First-principles data

Calculations on Se$_\text{S}$ (3-fold site) in Mo$_{6}$SnS$_{8}$ Chevrel phase (x_Se = 12.5%) with LDA (remark: doubtful) yield a mean density of states in a window of roughly ±0.4 eV centred on E$_{F}$ of 0.473 states/eV per atom.
With PBEsol, we obtain for Hg$_{2}$ZnTe$_{3}$ (mercury zinc telluride) (C2, No. 5) a volume per atom of 28.5 Å³ per atom.
With PBE+D4, we obtain for Ga$_\text{Si}$ in beta-Si$_{3}$N$_{4}$ (x_Ga = 16.7%) (remark: doubtful) a total spin moment per cell of 0.308 μB and a maximum local spin moment of 0.186 μB.
Calculations on a neutral Mn-on-Zn antisite in MnZn (Pm-3m) (32-atom cell) with WC yield a mean density of states in a window of roughly ±0.4 eV centred on E$_{F}$ of 0.664 states/eV per atom, a spin polarization near E$_{F}$ of -17.32 %, a total spin moment per cell of 45.92 μB and a maximum local spin moment of 2.885 μB.
With Stillinger-Weber (force field), we obtain for CdHgZn$_{6}$Se$_{8}$ (cadmium mercury zinc selenide) (Cm, No. 8) a Hill shear modulus of 27.33 GPa, an E$_{VRH}$ of 71.51 GPa, a maximum zone-centre phonon frequency ω$_{max}$ of the modelled cell of 329.0 cm⁻¹ and an E$_{mix}$ (ref. CdZn$_{3}$Se$_{4}$ and HgZn$_{3}$Se$_{4}$, both P3m1) of 0.143 meV atom⁻¹.
When Nb2O5 (phase not stated) is measured, the electron affinity is 4.33 eV. Calculations on a (100)-oriented R-Nb$_{2}$O$_{5}$ surface (12.9 Å slab) with HSE06@PBE yield an electron affinity (EA) of 3.63 eV.
With PBE, we obtain for a sheet of InS a calculated bandgap energy of 1.71 eV.
Calculations on neutral V$_\text{P}$ in marcasite-type RuP$_{2}$ (Pnnm, No. 58) (supercell of 24 atoms, under ruthenium-rich conditions) with PBE yield an energy of formation of 2.38 eV.
Calculations on CsFeS$_{2}$ (cesium iron sulfide) (Imm2, No. 44) with r²SCAN yield a cell length a of 7.200 Å, a b lattice parameter of 12.06 Å and a unit-cell edge length c of 5.463 Å.
With RPBE, we obtain for the (110) surface of B2 MgSc (Pm-3m) (5.0 Å film) (remark: doubtful) a total DOS at the Fermi energy of 1.654 states/eV per atom.
With r²SCAN+D3(BJ)-ATM, we obtain for NbW$_{3}$Te$_{8}$ (niobium tungsten telluride) (Pm, No. 6) a mean density of states in a window of roughly ±0.4 eV centred on E$_{F}$ of 0.278 states/eV per atom.
Calculations on the (11-20) surface of Al2PAs (R3m) (3.9 Å film) with HSE06@PBE yield a calculated lowest direct band-gap energy E$_{dir}$ of 2.980 eV.
In experiments on CdS (P63mc), the ionisation energy is 7.21 eV. Calculations on a (10$\bar{1}$0)-oriented wurtzite CdS surface (10.9 Å slab) with revPBE yield a valence band maximum below the vacuum level of 5.94 eV.
Calculations on SnGeO$_{4}$ (Cmmm, No. 65) with PBEsol yield a volume per atom of 11.2 Å³ per atom.
Calculations on P substituting for Te (next to 1 Cd and 3 Zn) in Cd2Zn3Se2Te3 (R3m) (16.7% P) with PBE yield a cell length a of 4.278 Å, a unit-cell edge length c of 53.93 Å, an avg. dopant–NN distance (4 neighbors) of 2.516 Å and an atomic volume change ΔΩ/Ω$_{0}$ of -3.862 %.
Calculations on a sheet of BiOCl with PBE yield a valence band maximum below the vacuum level of 7.50 eV.
Calculations on intermetallic FeCoNi (P3m1, No. 156) with EAM (force field) yield a lowest optical-branch frequency at the BZ center (negative for an imaginary mode) of 101.3 cm⁻¹.
With PBE+D3(BJ), we obtain for neutral V$_\text{Ca}$ in CaCl$_{2}$ (calcium chloride) (Fm$\bar{3}$m, No. 225) (supercell of 24 atoms, under chlorine-rich conditions) an energy of formation of 1.53 eV.
Calculations on Pb4Te3Se (Pmmm) with r²SCAN yield a bulk modulus of 44 GPa.
Calculations on Ga2GeSiO7 (Cm) with SevenNet-l3i5 (machine-learned potential) yield a formation enthalpy of -1.99 eV atom⁻¹.
With vdW-DF2, we obtain for a nanosheet of WMoTe$_{4}$ (tungsten molybdenum telluride) (Pmma, No. 51) (2-layer stack) an electron effective mass of 0.48 m0.
Calculations on GeSi$_{5}$N$_{8}$ (I$\bar{4}$, No. 82) with PBE yield a cell length a of 6.536 Å and a unit-cell edge length c of 6.584 Å.
With r²SCAN, we obtain for CsRbF2 (P4/mmm) a volume per atom of 25.0 Å³ per atom.
With MACE-MPA-0 (machine-learned potential), we obtain for the (110) surface of ZnCdO2 (P4/mmm) (4.6 Å film) a surface energy per unit area of 0.41 J m⁻².
Calculations on Ge$_\text{As}$ in Al$_{4}$P$_{3}$As (R3m, No. 160) (1 in every 4 substituted) with PBE+D3(BJ) yield a substitutional energy of 1.80 eV.
With PBE+D3(BJ), we obtain for In$_\text{Mg}$ (site 2 of 3) in MgSnO$_{2}$ (magnesium tin oxide) (Pm, No. 6) (1 in every 6 substituted) a total spin moment per cell of 0.962 μB and a maximum local spin moment of 0.080 μB.
With HSE06@PBE, we obtain for BeZnO2 (I-42d) a calculated bandgap energy of 4.44 eV.
Calculations on PtNiSiGe (P2$_{1}$, No. 4) with LDA yield a cell length a of 5.387 Å, a b lattice parameter of 5.822 Å, a unit-cell edge length c of 7.038 Å, a theoretical density of 10.67 g/cc, a mean nearest-neighbor separation of 2.349 Å and an angle β between the conventional lattice vectors a and c of 90.06 deg.
Calculations on a (100)-oriented Sr$_{2}$MgB$_{2}$S$_{6}$ surface (C2/m, No. 12) (9.7 Å slab) with PBEsol yield a valence band maximum below the vacuum level of 4.44 eV.
Calculations on NaPtInPb (F-43m) with PBEsol yield a cell length a of 6.869 Å, a theoretical density of 11.07 g/cc, a mean nearest-neighbor separation of 2.974 Å and a minimum distance between any two atoms of 2.974 Å.
Calculations on Ga$_{2}$Al$_{2}$NAs$_{3}$ (Cm, No. 8) with PBE0@PBE yield a calculated bandgap energy of 1.73 eV.
Calculations on the (001) surface of CoAl (C2/m) (11.6 Å film) with PET-OMat-S (machine-learned potential) yield a surface energy per unit area of 1.86 J m⁻².